optB88-vdW//rev-vdW-DF2 predicts that the reaction ZrCp2Cl2* + H* → ZrCp2Cl* + HCl* on Al-terminated D023-ZrAl3(110) (remark: the same calculation in rev-vdW-DF2 missed its lab check; the path's real top is probably higher; only an estimate, as no saddle converged) has an E_act vs. separately adsorbed reactants of 1.71 eV.
RPBE//rev-vdW-DF2 predicts that the reaction Ti(CH3CH(CH3)O)* + H* → Ti* + CH3CH(CH3)OH* on Si/Ti-terminated Ti5Si3(0001) (remark: the program warned about an electronic state; the saddle is only one stage's, and another may be higher; DFT didn't follow the whole path) has an E_act vs. separately adsorbed reactants of 2.46 eV.
r2SCAN+rVV10//rev-vdW-DF2 predicts that the reaction Mo(CH2CHCH2)Cp(CO)2* + O* → MoCp(CO)2* + CH2CH(CH2)O* on Mo(321) (remark: the same calculation in rev-vdW-DF2 missed its lab check; an adsorbate's ring lies on the surface, and has nearly left its metal; the path may rise further; the barrier may be far too high, as the path may not begin at the reactant's lowest pose; only an estimate, as no saddle converged) has an E_act vs. separately adsorbed reactants of 1.93 eV.
r2SCAN+rVV10//rev-vdW-DF2 predicts that the reaction IrCp(CO)2* + O* → Ir(CO)2* + cyclo[CH(O)CHCHCHCH]* on Ir(111) precovered with 5.0 O per nm² (1.61 nm² cell) (remark: the same calculation in rev-vdW-DF2 missed its lab check on clean surfaces' barriers; an adsorbate's ring lies on the surface, and has nearly left its metal; the barrier may be too low, as DFT didn't follow the whole path; DFT didn't follow the whole path) has an E_act vs. separately adsorbed reactants of 1.51 eV.
rev-vdW-DF2 predicts that the conversion of adsorbed cod and O into adsorbed cyclo[CH2CH2CHCHCH2CHCHCH] and OH on Rh(100) (cod: 1,5-cyclooctadiene) (remark: this method missed its lab check; a lower path, on which other bonds change too, may exist) has an E_act vs. separately adsorbed reactants of 1.18 eV.
rev-vdW-DF2 predicts that *Hf(NH2)Br3 + *H → *Hf(NH2)Br2 + *HBr on the mixed Hf/N-terminated HfN(100) surface (remark: this method missed its lab check; a lower path, on which other bonds change too, may exist; freeing the products takes more than this barrier; a reactant or product has no intact minimum) has an E_act vs. separately adsorbed reactants of 3.20 eV.